Simulation summary

1. K2Pb(SeO4)2 in #166: r²SCAN VB1–VB2 splitting 0.43 eV
2. C2H6NO4RbS2 in #14: r2SCAN+rVV10 VB1–VB2 splitting 0.00 eV
3. Cs2HgBr3Cl in #71: r2SCAN+rVV10 VB1–VB2 splitting 0.21 eV
4. Na5Tb4Si4O16F in #82: r²SCAN VB1–VB2 splitting 0.00 eV
5. KZnAs in #187: r2SCAN+rVV10 VB1–VB2 splitting 0.00 eV
6. LiTl2SnBr5 in #36: r2SCAN+rVV10 VB1–VB2 splitting 0.04 eV
7. AgCd2GaS4 in #121: r²SCAN VB1–VB2 splitting 0.15 eV
8. CaSn2P2 in #194: r2SCAN+rVV10 VB1–VB2 splitting 0.86 eV
9. Fr2Zn2Se3 in #12: r2SCAN+rVV10 VB1–VB2 splitting 0.47 eV
10. BaCu4S3 in Cmcm: r²SCAN VB1–VB2 splitting 0.34 eV
11. C10H9ClN2O4 in Pc: r2SCAN+rVV10 VB1–VB2 splitting 0.30 eV
12. K2Mg3H8 in #12: r²SCAN VB1–VB2 splitting 0.22 eV
13. YBiMoO6 in #163: r²SCAN VB1–VB2 splitting 1.02 eV
14. Fr2MgH4 in #139: r²SCAN VB1–VB2 splitting 0.26 eV
15. NaBa4Bi3O12 in #229: r²SCAN VB1–VB2 splitting 0.00 eV
16. Sr2SnO4 in Cmce: r²SCAN VB1–VB2 splitting 0.00 eV
17. Ca3BiP in #59: r2SCAN+rVV10 VB1–VB2 splitting 0.00 eV
18. K3NaO(NO2)2 in #71: r²SCAN VB1–VB2 splitting 0.06 eV
19. K2Sn(AsO4)2 in #147: r²SCAN VB1–VB2 splitting 0.00 eV
20. Mg3BiSb in #11: r2SCAN+rVV10 VB1–VB2 splitting 0.29 eV
21. TlLaI in #164: r2SCAN+rVV10 VB1–VB2 splitting 0.32 eV
22. KYTe2 in #166: r2SCAN+rVV10 VB1–VB2 splitting 0.00 eV
23. Na5At4Cl in #139: r2SCAN+rVV10 VB1–VB2 splitting 0.00 eV
24. Nd3Cu3Sb4 in #220: r²SCAN VB1–VB2 splitting 0.00 eV
25. La2MoSiO8 in #14: r²SCAN VB1–VB2 splitting 0.00 eV
26. stannite Cu2HgGeS4 in I-42m: r²SCAN VB1–VB2 splitting 0.00 eV
27. ZnAl2(SeO3)4 in #7: r²SCAN VB1–VB2 splitting 0.00 eV
28. CaAgAs in #129: r²SCAN VB1–VB2 splitting 0.00 eV
29. SrBiS2F in #129: r2SCAN+rVV10 VB1–VB2 splitting 0.00 eV
30. Pr2TmCuS5 in Cmc21: r²SCAN VB1–VB2 splitting 0.21 eV
31. C12H18O4 in #2: r2SCAN+rVV10 VB1–VB2 splitting 0.00 eV
32. C9H12N6OS in #2: r2SCAN+rVV10 VB1–VB2 splitting 0.01 eV